First-principles data

Calculations on the vapor-phase conversion of IrCl3 to Ir(CH3N(CH3)NH)Cl2 by protonolysis with (CH3)2NNH2 (byproduct HCl) with ωB97X-D3(BJ) yield an Ir–N internuclear separation for the new bond in the first-listed product of 1.92 Å, a Mayer bond order (MBO) of the newly formed Ir–N bond in the first product of 1.55, an Ir Hirshfeld charge (first product) of 0.18 e, a length of the newly formed H–Cl bond in the second product of 1.28 Å and a MBO of the newly formed H–Cl bond in product 2 of 0.99.